First-principles data

Task: estimate the rev-vdW-DF2//r2SCAN+rVV10 result for the reaction [C5H4N]H* + HfCl4 → [C5H4N]HfCl3* + HCl at a full inhibitor layer of pyridine (bound by pyridine → C5H4N* + H*; 2.0 per nm²), less one molecule per cell, on native oxide of molybdenum, modeled as amorphous MoO3 with 4.1 OH per nm² (1.46 nm² cell) (remark: not checked against measurements; one patch of a glass that a learned potential made).
Answer: final-state energy with products adsorbed, relative to reactants at infinite separation 0.48 eV

Task: estimate the r2SCAN+rVV10 result for the reaction C4H9S* + H* → BuSH at a full inhibitor layer of butanethiol (bound by BuSH + NH2* → C4H9S* + NH3; 3.8 per nm²) on amine-functionalized monoclinic HfO2(001) bearing 3.8 bridging NH2 and 3.8 bridging OH groups per square nanometer (1.06 nm² cell) (remark: this method missed its lab check on layers' densities and losses; the slab has a lower form).
Answer: ΔEr (products adsorbed on the surface) 0.59 eV, reaction energy after desorption of the gaseous product 1.84 eV and desorption energy E_des of the gas-phase product 1.25 eV